{"compound": "K2Na2SiGeAs4", "space_group": "C2", "method": "PBE", "energy of mixing from KNaGeAs2 and KNaSiAs2 in the Ima2 structure [meV/atom]": 0.826}